Computed values

[r2SCAN on r2SCAN+rVV10 geometries] hydrogenated amorphous silicon carbonitride (SiCN:H) with 21% H (modelled as Si46N32C26H28), reaction Si-N + H2 → Si-H + H-N of one molecule with one Si-N bond, at one 1.94 Å bond picked for a low transition state, with the attacked Si bonded to 2 N and 2 C, and the leaving N to 3 Si at angles of 103° and 144° to the bond (remark: barely checked against measurements; the glass is a bond-switching model; this glass's gap and easiest reactions may be those of defects; probably about 0.2 eV too low, to judge by coupled cluster on molecules): transition-state energy (relative to the free gas and the empty glass) = 1.24 eV, activation barrier (from the molecule's lowest state beside the bond) = 0.74 eV
[HSE06-D3(BJ)//r2SCAN+rVV10 with a ωB97M-V cluster correction] (111) surface of silicon with every outermost atom terminated by a single hydrogen atom, etch step (*Si)Si(OH)3 + H(g) → *Si• + SiH(OH)3(g) (H• breaking the last Si-Si back bond), supercell cross-section 1.15 nm² (remark: r2SCAN+rVV10 missed its lab check on barriers; a lower path may exist; a state is metallic, and so sensitive to the k-mesh; its electronic state is in doubt; semilocal DFT tends to lower or remove radicals' barriers): transition-state energy (relative to the separated reactants) = 0.93 eV
[rev-vdW-DF2 on r2SCAN+rVV10 geometries] amorphous H12Si108 (a-Si:H, 10 at.% H), reaction Si-Si + HBr → Si-Br + H-Si of one molecule with one Si-Si bond, one 2.33 Å Si–Si′ bond selected for low TS energy, attacked Si with 4 Si nearest neighbors, leaving Si′ with 4, ∠Si–Si′–Si = 89°, 111°, 134° from this bond (remark: barely checked against measurements; a learned potential made the glass; other bonds change too; some cells of the glass have a lower form; probably about 0.2 eV too low, to judge by coupled cluster on molecules; the attacked bond doesn't fully break): transition-state energy (relative to the free gas and the empty glass) = -0.25 eV
[r2SCAN on r2SCAN+rVV10 geometries] Y2Si2O7 in non-crystalline form, reaction Si-O + HF → Si-F + H-O of one molecule with one Si-O bond, for one 1.57 Å Si–O bond chosen for a low-energy transition state, attacked Si bonded to 4 O, leaving O bonded to 1 Si and 2 Y at 125° and 140° to that bond (remark: barely checked against measurements; a learned potential made the glass; other bonds change too; probably about 0.2 eV too low, to judge by coupled cluster on molecules; the search is unsure in glasses with a metal; the highest of 2 saddles; the attacked bond doesn't fully break): transition-state energy (relative to the free gas and the empty glass) = 0.15 eV